When a single Co adatom on Nb(110) is calculated with r²SCAN+rVV10 (remark: functionals disagree on its spin), the distance to the nearest Nb atom (at its lowest site) is 2.47 Å, the height above the clean surface's outermost atom (at its lowest site) is 1.75 Å, the Bader charge (at its lowest site) is -0.52 e and the magnitude of its Hirshfeld spin moment (at its lowest site) is 1.79 μB.

We ran r²SCAN+rVV10 on a single Cu adatom on two layers of pseudomorphic Nb on Mo(110) (remark: the added element's arrangement is assumed) and found that its distance to the nearest Nb atom (at its lowest site) is 2.57 Å, its height above the clean surface's outermost atom (at its lowest site) is 1.99 Å, its Bader charge (at its lowest site) is -0.41 e and its magnitude of its Hirshfeld spin moment (at its lowest site) is 0.00 μB.

We ran r²SCAN+rVV10 on a single adatom of Ru on the Ta(110) substrate capped with one pseudomorphic Nb layer (remark: the added element's arrangement is assumed) and found that its distance to the nearest Nb atom (at the easiest hop's saddle) is 2.34 Å, its height above the clean surface's outermost atom (at the easiest hop's saddle) is 1.74 Å, its Bader charge (at the easiest hop's saddle) is -0.88 e and its magnitude of its Hirshfeld spin moment (at the easiest hop's saddle) is 0.00 μB.